DFT (r2SCAN) run on tetragonal zirconium oxide, Pt on the Zr site finished: Q_Bader(Pt), q = -4 = -0.04 e
DFT (r2SCAN) run on diamond cubic elemental silicon (Fd-3m, No. 227), Pt substitutional (remark: may be far off, from a poor partition) finished: Q_Bader(Pt), q = +2 = -1.57 e, Q_Bader(Pt), q = +1 = -1.73 e, Q_Bader(Pt), q = 0 = -1.90 e, Q_Bader(Pt), q = -1 = -2.04 e